Crystal	Symmetry	System	Functional	Remark	Result
interstitial Cl in amorphous In-Ga-Zn-O with an In:Ga:Zn atomic ratio of 4:2:3	-	avg. over sites	HSE06	a learned potential made the glass; not checked against measurements; a lower hop is often missed; one hop doesn't show how mobile it is	minimum migration barrier for a single Cl hop in the -1 charge state 1.16 eV
dissociation step *SiHCH3 → *CH3 + *SiH on the (0001) facet of Ti5Si3 terminated by both Si and Ti	-	-	optB88-vdW//rev-vdW-DF2	the same calculation in rev-vdW-DF2 missed its lab check; the program warned about an electronic state; the barrier may be too low, as DFT didn't follow the whole path	energy barrier for the surface reaction from the adsorbed initial state 1.03 eV
surface reaction HCOOH_ads → HCOO_ads + H_ads on Rh(211) with 9.4 × 10¹⁴ cm⁻² of preadsorbed CO	-	surface cell area 1.07 nm²	rev-vdW-DF2	-	stretched O-H bond length in the TS geometry (bond breaking) 2.59 angstrom; absolute value of the transition-state imaginary frequency, frozen slab 53 cm-1; q_Bader(ads) at the TS -0.57 e; ZPVE correction to the forward barrier height -0.16 eV
otherwise H-terminated Si(111)	-	band of the bend of SiH bonded to three Si (2 modes per cell) at the reacting site after the step Si2H6(g) → Si2H5* + H* (at two neighbouring top atoms (bare Si and bare Si)), cell area 1.2 nm²	r²SCAN+rVV10	the product may have lower forms	intensity-weighted average harmonic wavenumber 627 cm-1; harmonic wavenumber with deuterium substituted for hydrogen 468 cm-1
amorphous In-Ga-Zn oxide (In:Ga:Zn = 2:1:3)	-	metal atom (of those within 4 Å) whose 1s level changes most at interstitial H (charge +1)	LAK on r²SCAN geometries	such values missed their lab check; a learned potential made the glass; most sites include a lasting rearrangement of the glass	average absolute value of e²qQ/h (C_Q) for ⁶⁷Zn at 13 such sites occupied by zinc 22.7 MHz; minimum magnitude of the ⁶⁷Zn quadrupolar coupling constant C_Q over 13 sites where that atom is Zn 11.2 MHz; ⁶⁷Zn C_Q magnitude (max of 13 Zn sites) 33.7 MHz; site-to-site variation in the absolute ⁶⁷Zn quadrupole coupling constant C_Q (1σ, 13 zinc sites) 7.2 MHz; mean absolute value of C_Q(Zn-67) over the 9 sites bonded to 4 O 22.8 MHz; mean absolute value of C_Q(Zn-67) over the 4 sites bonded to 5 O 22.4 MHz
amorphous oxide with a metal composition of In:Ga:Zn = 2:3:1	-	In atom (bonded to 5 O and 1 H; to 6 O without the defect; 2.05 Å from the defect) at an O vacancy with one H 2.5 Å away (charge -1; as H on metal; the missing O was bonded to 2 In, 1 Ga and 1 Zn; the metals nearest to the vacant site are In at 1.6 Å, Ga at 1.7 Å, Zn at 2.3 Å, In at 2.6 Å and In at 3.5 Å)	LAK on r²SCAN geometries	such values missed their lab check, which had only other elements; a learned potential made the glass; metals trap two of the electrons, and in HSE06 such forms are almost never as stable as charge +1	¹¹⁵In nuclear quadrupole coupling constant (C_Q) -243 MHz
Zr on Cu's site in amorphous Cu50Ta50	-	mean over sites	r²SCAN	not checked against measurements; a learned potential made the glass; only 2 sites gave a value	substitutional energy with respect to bulk zirconium and bulk copper 0.69 eV
3C-SiC	F-43m	Sc on Si's site, net spin 1 μB at charge 0 and 0 μB at charge -1	HSE06	from an extrapolated curve; such barriers missed their lab check, and real ones can be far lower	classical hole trapping barrier from configuration-coordinate potential energy curves, defect charge -1 before capture 0.02 eV